| compound | case | method | remark | result |
|---|---|---|---|---|
| ferroelectric LiTaO3 | silver interstitial (Ag_{i}) | G₀W₀@r²SCAN + r²SCAN relaxation energies | a lower state may be missing; less sure for a partly filled d or f shell; an unsure finite-size correction; the carriers may be the host's own; a charge may not be stable; the host's gap is unsure; the guest may have taken a host atom's site; not converged with the cell's size; not checked against measurements | transition level above valence band (+5/+4) 0.79 eV |
| Ir(CH2CH)(C2H4)(acac)* → Ir(CH2CH)(C2H4)* + acac* on Ir(100) | acac: acetylacetonate | harmonic transition-state theory on rev-vdW-DF2 | this method missed its lab check on barriers; the saddle has no imaginary mode on a rigid slab; the barrier may be too low, as DFT didn't follow the whole path | log10 of the forward rate constant in s⁻¹ (200 °C) 4.7; log10 of the forward rate constant in s⁻¹ (300 °C) 6.0; log10 of the forward rate constant in s⁻¹ (400 °C) 6.9; log10 of the backward rate constant in s⁻¹ (300 °C, per site at unit coverages) 2.3 |
| Si(OH)2O(SiH2O) ring + H2F3⁻ reaction (aqueous, Si-O cleavage at Si(OH)2-O, strained SiO2 cluster model) | 3 additional explicit water molecules, 1 M etchant, associative mechanism | ωB97M-V/SMD//B3LYP-D4 | this method missed its lab check | gas-phase electronic part of the Gibbs energy barrier at 25 °C -100.3 kJ/mol; continuum solvation part of the Gibbs energy barrier at 25 °C 55.8 kJ/mol; zero-point part of the Gibbs energy barrier at 25 °C 9.4 kJ/mol; thermal enthalpy part of the Gibbs energy barrier at 25 °C -3.1 kJ/mol; entropic (-TΔS) part of the Gibbs energy barrier at 25 °C 61.5 kJ/mol |
| a-InZnO (In:Zn = 5:1) | In atom (bonded to 5 O at 2.05 to 2.23 Å), pristine, quenched model 5 | DFT (r2SCAN) | such values missed their lab check, which had only other elements; a learned potential made the glass; the sign means little, as η is near 1 | quadrupole coupling C_Q of ¹¹⁵In 257 MHz; field-gradient asymmetry η 0.98 |
| unmodified RuAl (110) surface | ordered monolayer of the thiol C11H22S (R-SH → RS* + ½ H2, R = undec-10-enyl), areal density 3.99 nm⁻², 1-molecule supercell | BEEF-vdW on rev-vdW-DF2 geometries | not checked against measurements; r2SCAN+rVV10's magnetism here may be an artefact | reaction energy per molecule (from the uncoated surface and the gas, negative if favourable) -2.48 eV; work function of the uncoated surface 4.91 eV |
| 3C-SiC | nitrogen interstitial (N_{i}), 3C polytype, charge -1, C1 symmetry, local vibrational mode: the 2nd highest of 2, mostly of atoms other than the defect's N | HSE06 at r²SCAN's lattice | may lie within the host's longitudinal optical band | harmonic wavenumber 995 cm-1 |
| bare NiSi(010), in the setting Pnma, whose b is the shortest axis | surface Ni atom (bonded to 6 Si, and to Hf of the adsorbate; 1.3 Å below the adsorbate-free surface's top heavy atom; one of 2 alike) beside reacted HfI4 (split into HfI2 (on Ni and Si), I (on Ni) and I (on Si)), coverage 0.89 per nm² | PBEsol ΔSCF on r²SCAN+rVV10 geometries | its lab check passed, but had no case like this; the thin slab distorts; the surface is metastable, as it has a lower form; other products may be lower | core-level Ni 2p3/2 binding-energy shift (relative to the substrate's own line) -0.52 eV |
| hydroxylated m-HfO2(-111), 2.3 terminal OH nm⁻² and 2.3 bridging OH nm⁻² | ordered monolayer of the aminosilane C22H49NSi (O-H* + R-SiMe2(NMe2) → O-SiMe2R* + HNMe2, R = octadecyl), areal density 2.29 nm⁻², 1-molecule supercell | rev-vdW-DF2 | this kind of calculation missed its lab check; such changes were mostly too negative | change in work function on coating (the step in the vacuum level, with no band bending) -0.37 eV |
| a-InZnO (In:Zn = 2:1) | O atom (bonded to 1 In and 3 Zn at 1.99 to 2.15 Å), pristine, quenched model 5 | HSE06 on r²SCAN geometries | such values missed their lab check; a learned potential made the glass | quadrupole coupling C_Q of ¹⁷O -3.39 MHz |
| the aqueous conversion of [Zn(C6H12NO4)(H2O)2]⁺ (distorted octahedral, singlet, ligand bound by 2 alcohol OH, 1 amine N and 1 carboxyl O, protonated at coordinated alcohol O ×2) to [Zn(C6H12NO4)(H2O)3]⁺ (octahedral, singlet, ligand bound by 1 alcohol OH, 1 amine N and 1 carboxyl O, protonated at alcohol O and coordinated alcohol O) | balanced by liquid water; ligand, in any protonation state: bicinate | r²SCAN-D4/SMD//B3LYP-D4 with no outer waters | not checked against measurements | standard Gibbs energy change at 25 °C 17.3 kJ/mol |
| Ti(CH3CH(CH3)O)4 adsorbed on Si-terminated C54-TiSi2(111) precovered with 3.3 N(CH3)2 per nm² | 1.82 nm² cell | optB88-vdW//rev-vdW-DF2 | the same calculation in rev-vdW-DF2 missed its lab check on clean surfaces | adsorption energy (negative if bound) -1.19 eV |
| unsupported 6-cation-layer ZrO2 (101) slab cleaved from the tetragonal P42/nmc phase | bare slab with 1 Mg replacing Zr in the second cation layer and 1 oxygen vacancy per 45 Å² in-plane cell, indices in the 3.6 × 3.6 × 5.2 Å basis | LDA on r²SCAN+rVV10 geometries | the same calculation in r2SCAN+rVV10 missed its lab check; the doped film is only metastable with the dopants in the middle; includes a rearrangement of a face with the dopants in the middle | segregation energy from the film's middle (negative if favorable) -1.038 eV per Mg |
| amorphous multicomponent oxide with In, Ga and Zn cations in a mole ratio of 5:1:3 | O atom (bonded to 2 In and 2 Zn at 1.93 to 2.30 Å), pristine, quenched model 6 | DFT (r2SCAN) | such values missed their lab check; a learned potential made the glass | quadrupole coupling C_Q of ¹⁷O 2.65 MHz; field-gradient asymmetry η 0.40 |
| the aqueous cleavage of the Ti-N bond of TiF3-NH2 (a cluster model of the oxidised surface of a nitride of Ti) by H3PO4 | 3 further explicit waters, etchant at 1 mol/L, a path on which the metal first binds the new group | PBE0-D3(BJ)/SMD//B3LYP-D4 | this method missed its lab check; the metal has fewer neighbors than in many solids, so may react far more easily than its film; the metal may hold too few waters; ωB97M-V's barriers on metals are below measured ones | Gibbs energy barrier at 25 °C (largest rise from the reactants or any minimum reached first) 46.0 kJ/mol; log10 of the Eyring rate per bond in s⁻¹ (25 °C, 1 mol/L of etchant) 4.7 |
| bare Si0.5Ge0.5(100), with buckled dimers (p(2×2)) | N atom (bonded to 3 Si, and to Si of the surface) of intact adsorbed trisilylamine, coverage 0.82 per nm² | r²SCAN ΔSCF on r²SCAN+rVV10 geometries | its lab check passed, but had no case like this; one random arrangement of the alloy; at best metastable, as a reacted form is lower | core-level N 1s binding energy (from the vacuum level of the adsorbate-free surface, calibrated to one measured line) 404.15 eV |
| wurtzite AlN | carbon–sulfur complex (C_{N}–S_{N}), charge 0, atom: S with 4 Al at 2.20 to 2.23 Å, part of the defect | HSE06 ΔSCF on r²SCAN geometries | such values missed their lab check, which had only other elements | core-level S 2p binding-energy shift (relative to S on N's site at charge +1) -0.62 eV |